When a polar o-phase (Pca21) Hf<sub>0.5</sub>Zr<sub>0.5</sub>O<sub>2</sub> (111) film with 6 layers of metal ions and vacuum on both sides (polar axis c, Hf and Zr in alternate planes, 1×2 cell, with 2 × (OH⁻ added on the positive face and H⁺ added on the negative face), doped with 2 Y for Hf and 1 O vacancy per 91 Å² cell, dopants in the outermost cation layer at the polarization's positive face) is calculated with r²SCAN+rVV10 (remark: this method missed its lab check; includes a lasting rearrangement of the host), the dopant segregation energy E<sub>seg</sub> referenced to the film's middle layers (negative when segregation is favoured) is -1.753 eV per Y.